Computed values

Within RPBE//rev-vdW-DF2, CH2CCHCC on the (001) face of Al/Cu-terminated η2-CuAl in the b < c < a setting (remark: the same calculation in rev-vdW-DF2 missed its lab check) is found to have a formation energy referenced to gas-phase CH4 and H2 of 8.01 eV.

Within B2GP-PLYP-D3(BJ)//ωB97X-D3(BJ), the gas-phase ion-pair formation e⁻ + Si(NMe2)3(OH) → Si(NMe2)2(OH)⁻ + NMe2⁺ (rearranged) + e⁻ (remark: not checked against measurements) is found to have a thermodynamic energy threshold E_thr at 0 K of 8.98 eV.

Within rev-vdW-DF2, SiH4 adsorbed on Ru/Si-terminated CsCl-type RuSi(110) precovered with 2.1 tmm per nm² (0.97 nm² cell, tmm: trimethylenemethane) (remark: it may split as it lands) is found to have a sum of net atomic Bader charges over the adsorbate of 0.04 e, an adsorption-induced work function shift Δφ of -0.13 eV and a wavenumber of the stiffest harmonic adsorbate mode of 2113 cm⁻¹.

A Sn_Hf-Li_i pair in monoclinic HfO2 (charge 0, spin 1/2, about C1 symmetry, nucleus: O with 3 Hf at 2.11 to 2.24 Å and 1 Sn at 2.20 Å, 2.2 Å from the atom with the most spin) was studied in DFT-HSE06 (remark: this charge is never the stable one), where its integrated p spin density inside the atomic PAW sphere equals 0.037 electrons.

Within LAK with a full core hole on r2SCAN geometries, an O atom (neighbours Zn at 1.88 Å (which has 3 O), Zn at 1.90 Å (4 O), Zn at 1.92 Å (4 O); 3.35 Å from the defect) at an O vacancy (charge 0; the missing O was bonded to 4 Zn; nearest metals Zn at 1.6 Å, Zn at 1.7 Å, Zn at 1.8 Å, Zn at 2.0 Å and Zn at 3.4 Å) in amorphous In-Zn oxide (In:Zn = 1:5) (remark: such values missed their lab check; a learned potential made the glass) is found to have an O K-edge XANES onset shift (same atom, with defect minus without) of -0.49 eV and a change in oxygen K-edge X-ray absorption centroid energy from that of the same atom without the defect of -0.21 eV.

Within RPBE//rev-vdW-DF2, NH3 on CH2CHCH2-precovered Mo(321) (2.7 CH2CHCH2/nm²) (supercell area of 1.11 nm²) (remark: the same calculation in rev-vdW-DF2 missed its lab check on clean surfaces) is found to have an E_ads (negative if bound) of -0.32 eV and a weakening of adsorption relative to the clean surface (positive if weaker) of 0.45 eV.

A Zn atom (bonded to 4 O; 3.31 Å from the defect) at an O vacancy (charge 0; the missing O was bonded to 1 In and 2 Ga; nearest metals Ga at 1.8 Å, In at 1.8 Å, Ga at 2.8 Å, Ga at 3.3 Å and Zn at 3.3 Å) in amorphous indium gallium zinc oxide with an atomic ratio of In:Ga:Zn = 1:3:2 was studied in LAK on r2SCAN geometries (remark: such values missed their lab check; a learned potential made the glass), where its ⁶⁷Zn C_Q equals 23.1 MHz.

the reaction Pt(CH2CHCH2)2* → Pt(CH2CHCH2)* + CH2CHCH2* on Si-terminated PtSi(011) (axes b < a < c) precovered with 3.8 CH2CHCH2 per nm² (supercell area of 1.58 nm²) was studied in harmonic transition-state theory on optB88-vdW//rev-vdW-DF2 (remark: the same calculation in rev-vdW-DF2 missed its lab check on clean surfaces' barriers; the layer rearranges into a higher form than its reference, and a lower one may exist; no saddle, and the path may rise further; may be too fast, as any rise to the separated fragments isn't counted), where its log10 of the forward rate coefficient in s⁻¹ at 200 °C equals 10.0, its log10 of the forward rate coefficient in s⁻¹ at 300 °C equals 10.6 and its log10 of the forward rate coefficient in s⁻¹ at 400 °C equals 11.0.